Simulation summary

Within r2SCAN meta-GGA, Ca/Si co-substituted wurtzite GaN with cation-site fractions of 25% Ca and 25% Si (zero stress, one Ga$_{24}$Ca$_{12}$Si$_{12}$N$_{48}$ special quasirandom structure (SQS)) (remark: not checked against measurements) is found to have a longitudinal wave velocity along the c axis at constant electric displacement of 7.72 km s⁻¹.

Within DFT-LDA, wurtzite AlN with Mg on 16.7% of the cation sites and Hf on 16.7% of the cation sites ((0001) film at -1% biaxial strain, one quasi-random Al32Mg8Hf8N48 cell) (remark: not checked against measurements) is found to have a longitudinal wave velocity along the c axis at constant electric displacement of 7.68 km s⁻¹.

Within DFT (PBEsol), Ca/Ti co-substituted wurtzite AlN with cation-site fractions of 8.33% Ca and 8.33% Ti ((0001) film, -3% biaxial strain, one Al$_{40}$Ca$_{4}$Ti$_{4}$N$_{48}$ SQS) (remark: not checked against measurements) is found to have a longitudinal wave velocity along the c axis at constant electric displacement of 10.23 km s⁻¹.

wurtzite GaN with La on 4.17% of the cation sites (stress-free, one quasi-random Ga46La2N48 cell) was studied in r2SCAN+rVV10 (remark: not checked against measurements), where its longitudinal wave velocity along the c axis at constant electric displacement equals 7.79 km s⁻¹.

B/Lu co-substituted wurtzite AlN with cation-site fractions of 4.17% B and 4.17% Lu (zero stress, one Al$_{44}$B$_{2}$Lu$_{2}$N$_{48}$ special quasirandom structure (SQS)) was studied in r2SCAN+rVV10, where its longitudinal wave velocity along the c axis at constant electric displacement equals 10.32 km s⁻¹.

Within DFT (PBEsol), wurtzite Al$_{0.75}$Sc$_{0.25}$N alloyed with La at 8.33% of the cation sites ((0001) film, -1% biaxial strain, one Al$_{32}$Sc$_{12}$La$_{4}$N$_{48}$ SQS) (remark: not checked against measurements) is found to have a longitudinal wave velocity along the c axis at constant electric displacement of 8.25 km s⁻¹.

Within DFT (PBEsol), wurtzite Al$_{0.67}$Sc$_{0.33}$N alloyed with B at 8.33% of the cation sites ((0001) film, +3% biaxial strain, one Al$_{28}$Sc$_{16}$B$_{4}$N$_{48}$ SQS) (remark: not checked against measurements) is found to have a longitudinal wave velocity along the c axis at constant electric displacement of 7.69 km s⁻¹.

Zn/Ta co-substituted wurtzite GaN with cation-site fractions of 16.7% Zn and 8.33% Ta (zero stress, one Ga$_{36}$Zn$_{8}$Ta$_{4}$N$_{48}$ special quasirandom structure (SQS)) was studied in DFT (PBEsol) (remark: not checked against measurements), where its longitudinal wave velocity along the c axis at constant electric displacement equals 7.10 km s⁻¹.

Mg/Hf co-substituted wurtzite AlN with cation-site fractions of 12.5% Mg and 12.5% Hf (zero stress, one Al$_{36}$Mg$_{6}$Hf$_{6}$N$_{48}$ special quasirandom structure (SQS)) was studied in HSE06 hybrid DFT, where its longitudinal wave velocity along the c axis at constant electric displacement equals 8.20 km s⁻¹.

wurtzite Al$_{0.67}$Sc$_{0.33}$N alloyed with La at 8.33% of the cation sites ((0001) film, 0% biaxial strain, one Al$_{28}$Sc$_{16}$La$_{4}$N$_{48}$ SQS) was studied in r2SCAN+rVV10 (remark: not checked against measurements), where its longitudinal wave velocity along the c axis at constant electric displacement equals 8.19 km s⁻¹.

Mg/Ge co-substituted wurtzite GaN with cation-site fractions of 8.33% Mg and 8.33% Ge (zero stress, one Ga$_{40}$Mg$_{4}$Ge$_{4}$N$_{48}$ special quasirandom structure (SQS)) was studied in r2SCAN meta-GGA (remark: not checked against measurements), where its longitudinal wave velocity along the c axis at constant electric displacement equals 8.04 km s⁻¹.

wurtzite Al$_{0.67}$Sc$_{0.33}$N with Zn on 6.25% of the cation sites and compensating vacancies on 2.08% of the N sites (zero stress, one Al$_{29}$Sc$_{16}$Zn$_{3}$N$_{47}$ special quasirandom structure (SQS)) was studied in r2SCAN+rVV10, where its longitudinal wave velocity along the c axis at constant electric displacement equals 8.46 km s⁻¹.

wurtzite-type AlN with lanthanum on 8.33% of the cation sites, segregated to every second (0001) plane (Al$_{44}$La$_{4}$N$_{48}$ cell at its equilibrium lattice parameters) was studied in r2SCAN+rVV10, where its longitudinal wave velocity along the c axis at constant electric displacement equals 10.04 km s⁻¹.

Within DFT-LDA, wurtzite ZnO alloyed with Mg at 16.7% of the cation sites ((0001) film, -2% biaxial strain, one Zn$_{40}$Mg$_{8}$O$_{48}$ SQS) (remark: not checked against measurements) is found to have a longitudinal wave velocity along the c axis at constant electric displacement of 7.16 km s⁻¹.

Within DFT (PBEsol), Ca/Zr co-substituted wurtzite GaN with cation-site fractions of 8.33% Ca and 8.33% Zr ((0001) film, +2% biaxial strain, one Ga$_{40}$Ca$_{4}$Zr$_{4}$N$_{48}$ SQS) (remark: not checked against measurements) is found to have a longitudinal wave velocity along the c axis at constant electric displacement of 6.91 km s⁻¹.

Within DFT (PBEsol), Ca/Ti co-substituted wurtzite GaN with cation-site fractions of 16.7% Ca and 16.7% Ti ((0001) film, +2% biaxial strain, one Ga$_{32}$Ca$_{8}$Ti$_{8}$N$_{48}$ SQS) (remark: not checked against measurements) is found to have a longitudinal wave velocity along the c axis at constant electric displacement of 6.62 km s⁻¹.